| Formula | Space group | Functional | Remark | Result |
|---|---|---|---|---|
| monoclinic Sn$_{2}$PbO$_{6}$ | Cm | PBEsol | - | m$_{h}$* (harmonic average over directions) 2.393 m_e; shear modulus (VRH average) 39.44 GPa; VRH Young's modulus 105.7 GPa; max. Γ phonon freq. (computed cell) 702.9 cm⁻¹; E$_{mix}$ (ref. PbO$_{2}$ and SnO$_{2}$, both C2/m) 8.157 meV per atom; Poisson's ratio (Hill) 0.340 |
| RbLiMgO2 | C2/m | r2SCAN+D3(BJ)-ATM | doubtful | m$_{h}$* (harmonic average over directions) 3.337 m_e |